crystal	case	theory	remark	result
(In, P) co-doped anatase TiO₂ (1 In_Ti + 1 P_Ti in 8 f.u.)	most stable of the configurations tested, unstressed	LDA	the same calculation in r2SCAN+rVV10 missed its lab check; these methods wrongly put other TiO2 phases below rutile	energy with the rutile phase taken as zero -44.5 meV per formula unit
amorphous Si₃N₄ substrate covered with NH₂ at 4.3 per nm² and NH at 4.3 per nm²	etch step (*N)3Si(NH2) + HF(g) + HF(g) → (*N)2SiF(NH2) + *NH + HF(g) (HF breaking the Si-N back bond, with a second HF as the proton's relay), reacting Si initially has N nearest neighbors at 1.72, 1.75, 1.77 and 1.77 Å and loses its bond to the one at 1.77 Å, 1.16 nm² cell	r2SCAN+rVV10	one patch of a glass that a learned potential made; one site of one small amorphous model; the surface is metastable, as it has a lower form	slab HOMO energy vs. vacuum before the reaction step -4.52 eV; lowest unoccupied level of the slab relative to the vacuum level before reaction -0.78 eV
amorphous HfO₂ with 6.7 OH per 100 Å² of surface	tricarbonyl(trimethylenemethane)ruthenium adsorbed on a full inhibitor layer of bis(dimethylamino)dimethylsilane (bound by SiMe2(NMe2)2 + H* → SiC4H12N* + C2H7N; 1.7 per nm²), at a gas pressure of 10 Pa, in a 1.19 nm² simulation cell	transition-state theory on optB88-vdW//r2SCAN+rVV10	not checked against measurements; one patch of a glass that a learned potential made; with estimated vibrations	base-10 logarithm of the equilibrium fractional coverage of the intact adsorbate at 250 °C, without reactions -7.7
wurtzite ZnO	point defect Mn_Zn, μ_tot(q = +2) = 3 μB, μ_tot(q = +1) = 4 μB	DD-r2SCAN	-	double donor level (2+/1+) above Ev 0.41 eV; double donor level (2+/1+) below Ec 2.94 eV
Σ37 (743)[-111] symmetric tilt grain boundary in fcc Rh	-	LAK + Landauer transport	the same calculation in r2SCAN missed its lab check	area-specific resistance 0.394 fΩ m²; mean reflection coefficient for electrons 47.9 %; Landauer conductance per unit cross-sectional area 1.215 ×10¹⁵ S/m²
amorphous InGaZnO₄ (a-InGaZnO₄)	Zn atom (bonded to 4 O at 1.89 to 2.08 Å), defect-free quenched configuration #8	r2SCAN with semicore states	such values missed their lab check; a learned potential made the glass	⁶⁷Zn C_Q 21.7 MHz
an O vacancy near the interface of amorphous HfO2 on amorphous InGaZn4O7	6.6 Å into the amorphous InGaZn4O7 from interface 2, at a site bonded to 1 Ga + 1 In + 2 Zn, Fermi level at the VBM of amorphous InGaZn4O7, against O2 molecules	HISS	one site in one model; not checked against measurements	E_f (q = +1) 1.68 eV; E_f (q = 0) 4.33 eV
cleavage of the Ge–O bond by HCl in water for the GeF₃-OSiH₃ cluster model of oxidized SiGe	with 3 extra water molecules treated explicitly, 1 mol L⁻¹ preassembled etchant, via an associative pathway	LC-ωPBE-D3(BJ)/SMD//B3LYP-D4	this method missed its lab check; the change with temperature is unreliable	log10 of the per-bond transition state theory rate in s⁻¹ at 80 °C with 1 M preformed etchant complex 6.1
dissociation of adsorbed AlCl₃F into AlCl₂F* and Cl* on Al-terminated Al₃Ti(110)	-	harmonic transition-state theory on r2SCAN+rVV10//rev-vdW-DF2	the same calculation in rev-vdW-DF2 missed its lab check on barriers	log10 k_fwd (s⁻¹) at 200 °C 12.3; log10 k_fwd (s⁻¹) at 300 °C 12.3; log10 k_fwd (s⁻¹) at 400 °C 12.3; log10 kb (s⁻¹ per site, unit coverages) at 300 °C 9.3
the reaction SiH3OC(CH3)(CHC(CH3)(O))* → acac* + SiH3* on Si-terminated PtSi(011) (axes b < a < c)	acac: acetylacetonate	optB88-vdW//rev-vdW-DF2	not checked against measurements; a lower, chelated state may have been missed	ΔE_rxn (species adsorbed separately) -0.10 eV
amorphous SiO₂ with 4.1 OH per 100 Å² of surface	MoCl5 adsorbed on a full inhibitor layer of HCOOH (bound by HCOOH + OH* → CHO2* + H2O; 4.1 per nm²), less one molecule per cell,, 1.45 nm² periodic slab model	HSE06-D3(BJ)//r2SCAN+rVV10	not checked against measurements; one patch of a glass that a learned potential made; the slab has a lower form	molecular adsorption energy (negative if bound) -1.01 eV
non-polar orthorhombic (Pbcn) HfO2 with Si on 6.25% of the cation sites, with the dopants filling adjacent cation planes in turn, normal to the polar phase's c axis	Hf₃₀Si₂O₆₄ supercell, zero stress	HSE06 on r2SCAN+rVV10 geometries	not checked against measurements	calculated energy gap (counting any defect levels) 6.04 eV